Simulation summary

LAK run on MoCr5AlGa in Pmm2, 1 + 1 superlattice finished: calculated E_g = 0.00 eV
PBEsol+DMFT run on Sc2IrNi in Fm-3m, cubic finished: calculated E_g = 0.00 eV
SCAN run on Sr2SiGeO6 in P4/mmm, tetragonal, (1+1) SL finished: calculated E_g = 1.76 eV
DFT (r2SCAN) run on TiWRu6Al4 in Pmma, orthorhombic, (2+2) SL finished: calculated E_g = 0.00 eV
GW (G0W0@HSE06) run on MgZnC in P3m1, 3 + 3 superlattice finished: calculated E_g = 1.18 eV
hybrid DFT (HSE06) run on CsRbCu2SSe in Amm2, 1 + 1 superlattice finished: calculated E_g = 2.66 eV
hybrid DFT (HSE06) run on ScCoB2 in Amm2, orthorhombic (remark: doubtful: it relaxed to a cell whose proportions differ from the given one's by over 8%) finished: calculated E_g = 0.00 eV
hybrid DFT (HSE06) run on CaMgSn2O6 in Amm2, orthorhombic, (1+1) SL finished: calculated E_g = 3.99 eV
AM05 run on V2B3 in Cmcm finished: calculated E_g = 0.00 eV
revTPSS run on CdSSe2 in C2/m, monoclinic finished: calculated E_g = 0.00 eV
DFT-PBEsol run on MgTaPtAu in P4mm, tetragonal, (1+1) SL finished: calculated E_g = 0.00 eV
DD-RSH-CAM run on CsRbBr2Cl4 in R-3m, rhombohedral, (2+2) SL finished: calculated E_g = 5.45 eV
DFT-PBEsol run on ZnPbBi2 in P4/mmm, tetragonal finished: calculated E_g = 0.00 eV
hybrid DFT (HSE06) run on YbPt2As2 in Fmmm, orthorhombic finished: calculated E_g = 0.00 eV
DD-r2SCANH run on Bi2Se2ICl in P3m1, 1 + 1 superlattice finished: calculated E_g = 1.74 eV
rSCAN run on Sc2Ti2GaGe in P4mm, tetragonal, (1+1) SL finished: calculated E_g = 0.00 eV